Simulation summary

When the (100) surface plane of MgCd<sub>4</sub>S<sub>3</sub>Te<sub>2</sub> [I-4m2] (6.5 Å thin film) is calculated with GGA-PBEsol, the computed smallest direct gap is 1.252 eV.
We ran rVV10 on a nanosheet of MgBi<sub>2</sub>Te<sub>4</sub> [R-3m] (number of layers: 1) and found that its computed smallest direct gap is 1.233 eV.